First-principles data

LiMoO3 (space group Pnma) was studied in DFT (PBEsol), where its total magnetic moment per atom equals 0.00 μB/atom.